Calculated properties

Ti2FeCoIr2Ga2 (P-4m2) by DFT (r2SCAN) → Ir 5d electron count per atom (filled states) 8.0, mean energy of the filled iridium 5d states measured from the Fermi level -3.73 eV, Ga 4s electron count per atom (filled states) 1.2, mean energy of the filled gallium 4s states measured from the Fermi level -8.06 eV, Ga 4p electron count per atom (filled states) 2.6, mean energy of the filled gallium 4p states measured from the Fermi level -4.21 eV
KAsH2 (Pmmn) by DFT (r2SCAN) → H 1s electron count per atom (filled states) 1.0, mean energy of the filled hydrogen 1s states measured from the valence band edge -6.24 eV
AuTeO4 (C2/m) by DFT (r2SCAN) → O 2p electron count per atom (filled states) 4.9, mean energy of the filled oxygen 2p states measured from the valence band edge -4.18 eV
V2F7 (C2/c) by r²SCAN+U → V 3d electron count per atom (filled states) 2.8, mean energy of the filled vanadium 3d states measured from the valence band edge -3.31 eV, F 2p electron count per atom (filled states) 5.5, mean energy of the filled fluorine 2p states measured from the valence band edge -4.58 eV
Cu5ZnIn2 (P4/mmm) by DFT (r2SCAN) → In 5p electron count per atom (filled states) 3.1, mean energy of the filled indium 5p states measured from the Fermi level -3.78 eV
Li3Y3ZrSe8 (R-3m) by DFT (r2SCAN) → Y 4d electron count per atom (filled states) 1.8, Zr 4d electron count per atom (filled states) 2.5, Se 4p electron count per atom (filled states) 4.8, mean energy of the filled selenium 4p states measured from the valence band edge -1.95 eV
Rb4CdSb2 (R-3m) by r²SCAN+rVV10 → Rb 4p electron count per atom (filled states) 6.0, mean energy of the filled rubidium 4p states measured from the valence band edge -11.90 eV, Cd 4d electron count per atom (filled states) 10, mean energy of the filled cadmium 4d states measured from the valence band edge -8.61 eV, Sb 5s electron count per atom (filled states) 1.8, mean energy of the filled antimony 5s states measured from the valence band edge -7.72 eV
CuTi2(PO4)3 (R-3c) by DFT (r2SCAN) → Cu 3d electron count per atom (filled states) 9.8, mean energy of the filled copper 3d states measured from the valence band edge -0.41 eV, Ti 3d electron count per atom (filled states) 1.9, mean energy of the filled titanium 3d states measured from the valence band edge -6.38 eV, P 3p electron count per atom (filled states) 1.0, mean energy of the filled phosphorus 3p states measured from the valence band edge -7.76 eV
Sr2IrPdGa4 (Amm2) by DFT (r2SCAN) → Ga 4p electron count per atom (filled states) 2.3, mean energy of the filled gallium 4p states measured from the Fermi level -2.81 eV
C13H23BrO (P21) by r²SCAN+rVV10 → Br 4p electron count per atom (filled states) 5.1, mean energy of the filled bromine 4p states measured from the valence band edge -1.63 eV
Y2NiZnC (P4/mmm) by DFT (r2SCAN) → C 2p electron count per atom (filled states) 3.5, mean energy of the filled carbon 2p states measured from the Fermi level -3.55 eV
Cs2TlGa3F12 (R-3m) by DFT (r2SCAN) → Ga 4s electron count per atom (filled states) 0.4, mean energy of the filled gallium 4s states measured from the valence band edge -6.70 eV, Ga 4p electron count per atom (filled states) 0.6, mean energy of the filled gallium 4p states measured from the valence band edge -4.71 eV, F 2p electron count per atom (filled states) 5.6, mean energy of the filled fluorine 2p states measured from the valence band edge -3.06 eV
Sc3ZrRh (C2/m) by DFT (r2SCAN) → Sc 3d electron count per atom (filled states) 1.8, mean energy of the filled scandium 3d states measured from the Fermi level -1.52 eV, Zr 4d electron count per atom (filled states) 3.3, mean energy of the filled zirconium 4d states measured from the Fermi level -1.02 eV, Rh 4d electron count per atom (filled states) 8.4, mean energy of the filled rhodium 4d states measured from the Fermi level -2.90 eV
PrTeCl (P4/nmm) by r²SCAN+rVV10 → Pr 5d electron count per atom (filled states) 1.8, Te 5s electron count per atom (filled states) 1.7, mean energy of the filled tellurium 5s states measured from the valence band edge -10.29 eV, Te 5p electron count per atom (filled states) 4.6, mean energy of the filled tellurium 5p states measured from the valence band edge -1.80 eV, Cl 3p electron count per atom (filled states) 5.4
K2PbNp3S8 (R3m) by r²SCAN+rVV10 → Np 5f electron count per atom (filled states) 3.9, mean energy of the filled neptunium 5f states measured from the valence band edge -0.75 eV, S 3p electron count per atom (filled states) 4.6, mean energy of the filled sulfur 3p states measured from the valence band edge -1.98 eV
Mg6GaBi (Amm2) by DFT (r2SCAN) → Bi 6p electron count per atom (filled states) 4.3, mean energy of the filled bismuth 6p states measured from the Fermi level -3.48 eV
Pa8ZrS17 (C2/m) by DFT (r2SCAN) → Pa 6d electron count per atom (filled states) 2.4, Pa 5f electron count per atom (filled states) 1.8, mean energy of the filled protactinium 5f states measured from the Fermi level -1.45 eV, Zr 4d electron count per atom (filled states) 2.7, S 3p electron count per atom (filled states) 4.4, mean energy of the filled sulfur 3p states measured from the Fermi level -4.09 eV
C6H13ClN2 (Cmc21) by r²SCAN+rVV10 → C 2p electron count per atom (filled states) 2.9, mean energy of the filled carbon 2p states measured from the valence band edge -5.41 eV, H 1s electron count per atom (filled states) 0.7, mean energy of the filled hydrogen 1s states measured from the valence band edge -5.70 eV, N 2p electron count per atom (filled states) 3.5, mean energy of the filled nitrogen 2p states measured from the valence band edge -5.82 eV
Y2ZnPdO6 (P21/c) by DFT (r2SCAN) → Y 4d electron count per atom (filled states) 1.2, mean energy of the filled yttrium 4d states measured from the valence band edge -3.17 eV, Zn 3d electron count per atom (filled states) 9.9, mean energy of the filled zinc 3d states measured from the valence band edge -4.80 eV, Pd 4d electron count per atom (filled states) 7.9, mean energy of the filled palladium 4d states measured from the valence band edge -3.68 eV
ScAl7N8 (Cm) by DFT (r2SCAN) → Sc 3d electron count per atom (filled states) 1.4, mean energy of the filled scandium 3d states measured from the valence band edge -1.81 eV, Al 3p electron count per atom (filled states) 0.8, mean energy of the filled aluminum 3p states measured from the valence band edge -2.80 eV, N 2p electron count per atom (filled states) 4.6, mean energy of the filled nitrogen 2p states measured from the valence band edge -2.03 eV
Ac3Bi2Te (Immm) by r²SCAN+rVV10 → Ac 6d electron count per atom (filled states) 2.0, Ac 5f electron count per atom (filled states) 0.3, mean energy of the filled actinium 5f states measured from the Fermi level -3.08 eV, Bi 6s electron count per atom (filled states) 1.5, mean energy of the filled bismuth 6s states measured from the Fermi level -10.90 eV, Bi 6p electron count per atom (filled states) 3.7
La4SiPBr2 (P2/m) by r²SCAN+rVV10 → P 3p electron count per atom (filled states) 3.7, mean energy of the filled phosphorus 3p states measured from the Fermi level -2.91 eV, Br 4p electron count per atom (filled states) 5.2, mean energy of the filled bromine 4p states measured from the Fermi level -6.24 eV
SrIn2I4 (C2/m) by r²SCAN+rVV10 → In 5s electron count per atom (filled states) 1.8, mean energy of the filled indium 5s states measured from the valence band edge -3.01 eV, In 5p electron count per atom (filled states) 1.1, I 5p electron count per atom (filled states) 5.4, mean energy of the filled iodine 5p states measured from the valence band edge -2.17 eV
BiNiSe (Pmn21) by DFT (r2SCAN) → Se 4p electron count per atom (filled states) 4.6, mean energy of the filled selenium 4p states measured from the Fermi level -3.89 eV